Simulation summary

With MACE-MPA-0 (machine-learned potential), we obtain for zinc-blende GaAs ([111] axis strained by +2%, remaining dimensions unchanged) a lowest zone-center optical phonon frequency (negative if imaginary) of 238.4 cm⁻¹.
With PBE+D3(BJ), we obtain for rhombohedral MoS$_2$ (at 1 GPa) a lowest zone-center optical phonon frequency (negative if imaginary) of 288.9 cm⁻¹.
With vdW-DF-C09, we obtain for IrO$_2$ (P4$_2$/mnm) (+0.75% isotropic strain within the (001) plane) a lowest zone-center optical phonon frequency (negative if imaginary) of 156.5 cm⁻¹.
With PET-OMat-S (machine-learned potential), we obtain for Pd$_9$PtFeMn (P3m1) a lowest zone-center optical phonon frequency (negative if imaginary) of 67.72 cm⁻¹.
Calculations on Zn$_2$Hg$_3$Cd$_3$Se$_8$ (Cmm2) (+2.4% isotropic strain within the (001) plane) with r2SCAN yield a lowest zone-center optical phonon frequency (negative if imaginary) of 19.14 cm⁻¹.
With PET-MAD-S 1.6 (machine-learned potential), we obtain for Ti$_2$ZrHfO$_8$ (Cmm2) (uniaxial strain ε = +0.5% along [100]) a lowest zone-center optical phonon frequency (negative if imaginary) of 43.73 cm⁻¹.
With PET-OMAD-S (machine-learned potential), we obtain for hcp Ru a lowest zone-center optical phonon frequency (negative if imaginary) of 208.1 cm⁻¹.
With MACE-MPA-0 (machine-learned potential), we obtain for GaAlBi$_2$O$_6$ (R3) a lowest zone-center optical phonon frequency (negative if imaginary) of 78.40 cm⁻¹.
With PBE, we obtain for tetragonal ZrO$_2$ a lowest zone-center optical phonon frequency (negative if imaginary) of 72.86 cm⁻¹.
Calculations on GaAgSSe (Amm2) with PBE+D3(BJ) yield a lowest zone-center optical phonon frequency (negative if imaginary) of 49.82 cm⁻¹.
Calculations on PtRu (P4/mmm) (+1.6% isotropic strain within the (001) plane) with WC yield a lowest zone-center optical phonon frequency (negative if imaginary) of 161.1 cm⁻¹.
When unstrained TiO2 (anatase, I41/amd) is measured, the refractive index is 2.6 (at 589 nm, natural mineral). When unstrained TiO2 (rutile, P42/mnm) is measured, the electronic permittivity is 7.33 (low temperature). With PBEsol, we obtain for TiO$_2$ (P6$_2$22) (-4.5% (11$\bar{2}$0) biaxial strain, out-of-plane dimension fixed) a lowest zone-center optical phonon frequency (negative if imaginary) of -134.4 cm⁻¹, an average high-frequency dielectric constant of 3.679 and a n$_{avg}$ (long-wavelength limit, mean over directions) of 1.918.
Calculations on Hf$_3$GeO$_8$ (P$\bar{4}$3m) with PBEsol yield a lowest zone-center optical phonon frequency (negative if imaginary) of 109.6 cm⁻¹, an average high-frequency dielectric constant of 4.957, a n$_{avg}$ (long-wavelength limit, mean over directions) of 2.227 and a signed birefringence (n$_ε$ − n$_ω$) of 0.000.
Calculations on K2TaSbO6 (R-3) (on the lattice of Ag2TaSbO6) with PBE yield a lowest zone-center optical phonon frequency (negative if imaginary) of 121.8 cm⁻¹, an average high-frequency dielectric constant of 4.413, a n$_{avg}$ (long-wavelength limit, mean over directions) of 2.101 and a signed birefringence (n$_ε$ − n$_ω$) of 0.015.
With r2SCAN, we obtain for Pb$_2$RbPBr$_2$ (P$\bar{6}$m2) (-2% isotropic strain within the (0001) plane) a lowest zone-center optical phonon frequency (negative if imaginary) of 39.44 cm⁻¹.
Calculations on Pt$_2$HfSe$_6$ (C2/m) with PBE+D3(BJ) yield a lowest zone-center optical phonon frequency (negative if imaginary) of -47.28 cm⁻¹.
With SevenNet-0 (machine-learned potential), we obtain for Cd$_5$Mg$_3$O$_8$ (Pm) a lowest zone-center optical phonon frequency (negative if imaginary) of 51.53 cm⁻¹.
With LDA, we obtain for Al$_2$InAs$_2$Sb (Imm2) a lowest zone-center optical phonon frequency (negative if imaginary) of 53.75 cm⁻¹.
Calculations on ZnGeSi2P4 (I-4, no. 82) with PET-OMat-S (machine-learned potential) yield a lowest zone-center optical phonon frequency (negative if imaginary) of 80.63 cm⁻¹.
With LDA, we obtain for In$_2$NAs (R3m) (-3% isotropic strain within the (0001) plane) a lowest zone-center optical phonon frequency (negative if imaginary) of 46.32 cm⁻¹.
With PET-OMat-S (machine-learned potential), we obtain for MoW$_2$Ta$_2$N$_5$ (C2) a lowest zone-center optical phonon frequency (negative if imaginary) of 142.5 cm⁻¹.
With PET-MAD-S 1.6 (machine-learned potential), we obtain for In$_3$Sc$_2$YN$_6$ (P3m1) a lowest zone-center optical phonon frequency (negative if imaginary) of 70.05 cm⁻¹.
Calculations on CuAu-ordered Ga2AsSb (P-4m2) (+2.4% biaxial strain in the (001) plane) with LDA yield a lowest zone-center optical phonon frequency (negative if imaginary) of 61.08 cm⁻¹.
With PET-MAD-S 1.6 (machine-learned potential), we obtain for Rh$_3$LaSi$_2$ (P6/mmm) a lowest zone-center optical phonon frequency (negative if imaginary) of 63.26 cm⁻¹.
Calculations on ZrPbO$_3$ (P4mm) (at the lattice parameters of PbTiO$_3$) with PBEsol yield a lowest zone-center optical phonon frequency (negative if imaginary) of 57.12 cm⁻¹.
Calculations on cuprite Cu$_2$O (+2.4% isotropic strain within the (110) plane) with MACE-MPA-0 (machine-learned potential) yield a lowest zone-center optical phonon frequency (negative if imaginary) of 55.86 cm⁻¹.
Calculations on LiInCo4Se8 (F-43m) with r2SCAN yield a lowest zone-center optical phonon frequency (negative if imaginary) of 95.62 cm⁻¹.
Calculations on Co4NiSn10 (I4/mmm) with SevenNet-l3i5 (machine-learned potential) yield a lowest zone-center optical phonon frequency (negative if imaginary) of 30.24 cm⁻¹.
With PBEsol, we obtain for NbBa$_2$AlO$_6$ (P4/mmm) a lowest zone-center optical phonon frequency (negative if imaginary) of 60.77 cm⁻¹.
With PET-OMat-S (machine-learned potential), we obtain for VAlO$_3$ (Pm$\bar{3}$m) a lowest zone-center optical phonon frequency (negative if imaginary) of -275.0 cm⁻¹.
Calculations on InAl$_3$N$_4$ (P$\bar{4}$3m) with PBE yield a lowest zone-center optical phonon frequency (negative if imaginary) of 192.5 cm⁻¹, an average high-frequency dielectric constant of 5.354, a n$_{avg}$ (long-wavelength limit, mean over directions) of 2.314 and a signed birefringence (n$_ε$ − n$_ω$) of 0.000.
Calculations on Ga3PAs2 (Imm2) (-2.25% uniaxial strain along [001]) with PBE yield a lowest zone-center optical phonon frequency (negative if imaginary) of 77.09 cm⁻¹.